Computed values

near-interface V_O, amorphous HfO2 on 1L MoS2, 1.6 Å into the amorphous HfO2 from interface 2, total charge 0, reaction: the O vacancy + H2 → 2 H on its cations; r2SCAN+rVV10 + harmonic transition-state theory (remark: one path at one site in one model; a lower spin state wasn't relaxed; only H's modes are counted; no tunnelling; not checked against measurements); hydrogen-to-deuterium isotope effect on the backward reaction rate at 125 °C 1.9; hydrogen-to-deuterium isotope effect on the backward reaction rate at 400 °C 1.6
near-interface C dangling bond with three Si back-bonds at SiO2 on both polar faces of 4H-SiC, in model 2, 0.8 Å into the 4H-SiC from interface 2, the C face, (000-1), of 4H-SiC against SiO2, total charge 0, reaction: C• + H2 → C-H + H; r2SCAN + harmonic transition-state theory (remark: one path at one site in one model; only H's modes are counted; no tunnelling; the same calculation in HSE06 missed its lab check); hydrogen-to-deuterium isotope effect on the backward reaction rate at 125 °C 2.3; hydrogen-to-deuterium isotope effect on the backward reaction rate at 400 °C 1.9
regular O atom near the interface of Al2O3 on cation-terminated In0.5Ga0.5As(001), 0.8 Å into the amorphous Al2O3 from interface 2, the lower cation-terminated (001) face of In0.5Ga0.5As against Al2O3, total charge +1, reaction: H in a bond of the channel → H on the interface's O; r2SCAN + harmonic transition-state theory (remark: one path at one site in one model; the bonds that change differ from those named; the products have a lower arrangement; only H's modes are counted; no tunnelling; not checked against measurements); hydrogen-to-deuterium isotope effect on the backward reaction rate at 125 °C 5.3; hydrogen-to-deuterium isotope effect on the backward reaction rate at 400 °C 2.8
•Si≡Si3 defect near the HfO2/Si(001) interface, 0.7 Å into the Si from interface 2, the lower (001) face of Si against HfO2, total charge 0, reaction: Si• + H2O → Si-OH + H; r2SCAN + harmonic transition-state theory (remark: one path at one site in one model; the bonds that change differ from those named; the released atom ends up bonded, not free; only one step of a longer route, starting from an intermediate; only H's modes are counted; no tunnelling; not checked against measurements); hydrogen-to-deuterium isotope effect on the backward reaction rate at 125 °C 3.2; hydrogen-to-deuterium isotope effect on the backward reaction rate at 400 °C 2.0
In dangling bond (backed by two As and two O) near the Al2O3/In-terminated InAs(001) interface, 1.0 Å into the InAs from interface 1, the upper cation-terminated (001) face of InAs against Al2O3, total charge 0, reaction: In• + HF → In-F + H; r2SCAN + harmonic transition-state theory (remark: one path at one site in one model; the released atom ends up bonded, not free; an end point may not be fully relaxed; may include a change elsewhere in the stack; a carrier stays in the bands, so the reacting atoms have another charge; only H's modes are counted; no tunnelling; not checked against measurements); hydrogen-to-deuterium isotope effect on the backward reaction rate at 125 °C 2.2; hydrogen-to-deuterium isotope effect on the backward reaction rate at 400 °C 1.8
an O vacancy near the interface of amorphous HfO2 on monolayer WS2, 6.1 Å into the amorphous HfO2 from interface 1, total charge 0, reaction: the O vacancy + H2 → 2 H on its cations; r2SCAN+rVV10 + harmonic transition-state theory (remark: one path at one site in one model; the H2 is bound to the site; only H's modes are counted; no tunnelling; not checked against measurements); hydrogen-to-deuterium isotope effect on the backward reaction rate at 125 °C 1.7; hydrogen-to-deuterium isotope effect on the backward reaction rate at 400 °C 1.5